First-principles data

formula  space group  method  remark  ΔE_mix vs. F-43m CuI and F-43m AgI [meV atom⁻¹]
CuAgI2  P-4m2  WC  doubtful: the cell and its end members may not have kept one structure  5.617